Computed values

## LiUO3Cl (space group Imma)
r2SCAN+rVV10 results
density: 4.96 g/cm³
decomposition energy ΔEd (compound minus competing phases): 46 meV/atom
cohesion energy: 5.74 eV atom⁻¹